- clean Ge(001)-2x1 with its in-plane lattice constant changed by −1.5%, reaction SiH4(g) → SiH3* + H* (dissociative adsorption) at the two atoms of one dimer (bare Ge and bare Ge), slab model with a 2.48 nm² lateral cell: HSE06-D3(BJ)//r2SCAN+rVV10 (remark: not checked against measurements) adsorption energy before reaction (negative if bound) -0.47 eV, reaction energy (from the separated reactants to the product) -1.54 eV
- low-cristobalite SiO<sub>2</sub>(101) with 4.9 single silanol groups per square nanometre, reaction O-HfBr3* + H2S → O-HfBr2(SH)* + HBr (co-reactant's ligand exchange; following O-H* + HfBr4 → O-HfBr3* + HBr; the grafted Hf is bonded to one O and one OH of the surface), slab model with a 1.63 nm² lateral cell: r2SCAN+rVV10 (remark: not checked against measurements) adsorption energy before reaction (negative if bound) -0.52 eV, reaction energy (from the separated reactants to the separated products) 0.68 eV, reaction energy (from the separated reactants to the separated products, at the best site found) 0.60 eV, reaction energy (from the separated reactants to the adsorbed products, before desorption) 0.32 eV, desorption energy of the gaseous product 0.36 eV
- amorphous InGaZnO<sub>4</sub> surface bearing 6.9 OH per square nanometre, etch step *Ga + *OH + HBr(g) → *Ga-Br + H2O(g) (HBr turning OH into H2O, with its Br going to Ga), periodic surface cell, 1.16 nm² in area: rev-vdW-DF2//r2SCAN+rVV10 (remark: not checked against measurements; one patch of a glass that a learned potential made; the surface is metastable, as it has a lower form) adsorption energy before reaction (negative if bound) -0.42 eV, reaction energy (from the separated reactants to the separated products) -0.90 eV, reaction energy (from the separated reactants to the adsorbed products, before desorption) -1.54 eV, desorption energy of the gaseous product 0.64 eV
- β-Si<sub>3</sub>N<sub>4</sub>(0001) (NH<sub>2</sub>: 6.0/nm², NH: 6.0/nm²), reaction N-H* + SiH2(NHtBu)2 → N-SiH(NHtBu)2* + H2 (first ligand exchange), simulation box cross-sectional area: 1.50 nm2: RPBE//r2SCAN+rVV10 (remark: not checked against measurements) adsorption energy before reaction (negative if bound) 0.36 eV, reaction energy (from the separated reactants to the separated products) 0.28 eV, reaction energy (from the separated reactants to the adsorbed products, before desorption) 0.31 eV, desorption energy of the gaseous product -0.03 eV
- amorphous AlF3, ligand transfer F* + HCl → Cl* + HF, which hands Cl to a top Al atom (originally bonded to 5 F), 1.39 nm² cell: RPBE//r2SCAN+rVV10 (remark: not checked against measurements; one site of one small amorphous model) adsorption energy before reaction (negative if bound) -0.22 eV, reaction energy (from the separated reactants to the separated products) 0.33 eV, reaction energy (from the separated reactants to the adsorbed products, before desorption) 0.45 eV, desorption energy of the gaseous product -0.13 eV
- clean Si(001)-2×1, strained by +3.0% in its plane, reaction SiH2Cl2(g) → SiH2Cl* + Cl* (dissociative adsorption; the two halves go to facing atoms of two dimer rows) at whichever two nearby dimer atoms give the lowest path (bare Si and bare Si), 2.51 nm² cell: rev-vdW-DF2//r2SCAN+rVV10 (remark: not checked against measurements; a bare dimer is flat rather than buckled in some state; on this stretched face a flat dimer may be lower; the surface has already gained unpaired spins) adsorption energy before reaction (negative if bound) -0.37 eV
- otherwise H-covered Si(001)-2×1, reaction GeCl2(g) → GeCl2* (addition to dangling bonds; the Ge atom bridges the two sites) at the two atoms of one dimer (bare Ge and bare Ge), 2.36 nm² cell: HSE06-D3(BJ)//r2SCAN+rVV10 (remark: not checked against measurements; one of the step's bonds has already formed) adsorption energy before reaction (negative if bound) -1.36 eV
- hydroxylated TiO<sub>2</sub> (anatase) (001), 4.7 terminal OH/nm^2, reaction O-H* + TiCl4 → O-TiCl3* + HCl (first ligand exchange), slab model with a 1.28 nm² lateral cell: rev-vdW-DF2//r2SCAN+rVV10 (remark: not checked against measurements; a more strongly bound state lies off this path) adsorption energy before reaction (negative if bound) -0.64 eV
- hydroxylated HfO<sub>2</sub> (monoclinic) (-111), 2.3 terminal + 2.3 bridging OH/nm^2, reaction O-Hf(MeCp)2(OMe)* + H2O → O-Hf(MeCp)2(OH)* + MeOH (co-reactant's ligand exchange; following O-H* + Hf(MeCp)2Me(OMe) → O-Hf(MeCp)2(OMe)* + CH4; the grafted Hf is bonded to one O of the surface), slab model with a 1.31 nm² lateral cell: RPBE//r2SCAN+rVV10 (remark: not checked against measurements) adsorption energy before reaction (negative if bound) -0.52 eV, reaction energy (from the separated reactants to the separated products) -0.41 eV, reaction energy (from the separated reactants to the separated products, at the best site found) -0.58 eV, reaction energy (from the separated reactants to the adsorbed products, before desorption) -0.19 eV, desorption energy of the gaseous product -0.22 eV
- GaN(0001)-(2×2)-Ga_ad, clean surface, reaction H2O(g) → OH* + H* (dissociative adsorption; OH goes to the Ga rest atom and H to the Ga adatom) at an adatom and the nearest rest atom (bare Ga and bare Ga), slab model with a 1.05 nm² lateral cell: rev-vdW-DF2//r2SCAN+rVV10 (remark: not checked against measurements) adsorption energy before reaction (negative if bound) -1.14 eV, reaction energy (from the separated reactants to the product) -1.48 eV
- otherwise hydrogen-covered 4H-SiC(000-1), reaction SiH2(g) + CH3* → CH2(SiH3)* (insertion in a surface bond) at a surface C atom, H on an adjacent C, 0.98 nm² surface cell: ωB97M-V//r2SCAN+rVV10 (remark: not checked against measurements; a structure isn't fully relaxed) adsorption energy before reaction (negative if bound) -0.38 eV, reaction energy (from the separated reactants to the product) -2.24 eV
- hydroxylated α-Al2O3(0001), with 15.3 bridging OH per nm², reaction O-H* + HfBr4 → O-HfBr3* + HBr (first ligand exchange), 1.37 nm² cell: r2SCAN+rVV10 (remark: not checked against measurements) adsorption energy before reaction (negative if bound) -2.73 eV, reaction energy (from the separated reactants to the separated products) -1.63 eV, reaction energy (from the separated reactants to the separated products, at the best site found) -1.93 eV, reaction energy (from the separated reactants to the adsorbed products, before desorption) -2.09 eV, desorption energy of the gaseous product 0.47 eV
- adsorbate-free rutile-type SnO<sub>2</sub>(110), ligand transfer O* + SO2Cl2 → O-SO2Cl* + Cl*, which hands Cl to a top Sn atom (originally bonded to 5 O), periodic surface cell, 1.29 nm² in area: ωB97M-V//r2SCAN+rVV10 (remark: not checked against measurements; sensitive to the slab's thickness) adsorption energy before reaction (negative if bound) -1.43 eV, reaction energy (from the separated reactants to the product) -2.74 eV, reaction energy (from the separated reactants to the product, at the best site found) -3.35 eV
- m-ZrO<sub>2</sub>(-111), clean surface, ligand transfer O* + Hacac → O-H* + acac*, which hands acac to a top Zr atom (originally bonded to 6 O), periodic surface cell, 1.33 nm² in area: rev-vdW-DF2//r2SCAN+rVV10 (remark: not checked against measurements) adsorption energy before reaction (negative if bound) -1.40 eV, reaction energy (from the separated reactants to the product) -2.03 eV, reaction energy (from the separated reactants to the product, in the surface's lowest form found) -2.25 eV
- bare Pd(111), etch step NF3(g) → F (on 3 Pd) + NF2 (on 1 Pd) (NF3 breaking its N-F bond), 1.05 nm² cell: r2SCAN+rVV10 (remark: not checked against measurements; r2SCAN+rVV10's magnetism here may be an artefact) adsorption energy before reaction (negative if bound) -0.42 eV, reaction energy (from the separated reactants to the product) -1.90 eV
- bare Co(0001) surface, reaction MoOCl4 → MoOCl3* + Cl* (dissociative adsorption), slab model with a 0.84 nm² lateral cell: r2SCAN+rVV10 (remark: not checked against measurements) adsorption energy before reaction (negative if bound) -4.33 eV, reaction energy (from the separated reactants to the product) -4.50 eV, reaction energy (from the separated reactants to the product, at the best site found) -4.78 eV
- clean GaAs(001)-β2(2×4), reaction Zn(CH3)2(g) → ZnCH3* + CH3* (dissociative adsorption; ZnCH3 goes to the As atom and CH3 to the Ga atom) at a threefold atom at the trench's edge and the dimer atom that it bears (bare Ga and bare As), slab model with a 2.55 nm² lateral cell: RPBE//r2SCAN+rVV10 (remark: not checked against measurements) adsorption energy before reaction (negative if bound) 0.31 eV, reaction energy (from the separated reactants to the product) -0.60 eV
- bare (010) surface of β-Ga<sub>2</sub>O<sub>3</sub>, ligand transfer O* + MoF6 → O-MoF5* + F*, which hands F to a top Ga atom (originally bonded to 3 O), periodic surface cell, 1.37 nm² in area: rev-vdW-DF2//r2SCAN+rVV10 (remark: not checked against measurements; a surface atom is also pulled from its site; the surface is metastable, as it has a lower form) adsorption energy before reaction (negative if bound) -2.33 eV
- clean Si(001)-2×1, with one Sb atom just under the site, reaction SiH3CH3(g) → SiH2CH3* + H* (dissociative adsorption) at the two atoms of one dimer (bare Si and bare Si), 2.36 nm² cell: r2SCAN+rVV10 (remark: not checked against measurements) adsorption energy before reaction (negative if bound) -0.59 eV, reaction energy (from the separated reactants to the product) -2.19 eV
- amorphous Ta<sub>2</sub>O<sub>5</sub> with an areal OH density of 4.7 groups/nm², reaction O-H* + ZrCp(NMe2)3 → O-Zr(C5H5)(NMe2)2* + HNMe2 (first ligand exchange), slab model with a 1.27 nm² lateral cell: RPBE//r2SCAN+rVV10 (remark: not checked against measurements; one patch of a glass that a learned potential made) adsorption energy before reaction (negative if bound) 0.24 eV, reaction energy (from the separated reactants to the separated products) -1.15 eV, reaction energy (from the separated reactants to the separated products, at the best site found) -1.02 eV, reaction energy (from the separated reactants to the adsorbed products, before desorption) -0.78 eV, desorption energy of the gaseous product -0.38 eV
- clean (110) InP, reaction SiH4(g) → SiH3* + H* (dissociative adsorption; SiH3 goes to the P atom and H to the In atom) at two bonded surface atoms (bare In and bare P), simulation box cross-sectional area: 1.47 nm2: rev-vdW-DF2//r2SCAN+rVV10 (remark: not checked against measurements) adsorption energy before reaction (negative if bound) -0.33 eV, reaction energy (from the separated reactants to the product) -0.64 eV